First-principles data

According to r2SCAN+D3(BJ), HfTiSi in R3m has a DOS near EF (about ±0.2 eV) of 0.407 states/eV per atom and an average Fermi velocity of 2.642 10⁵ m/s.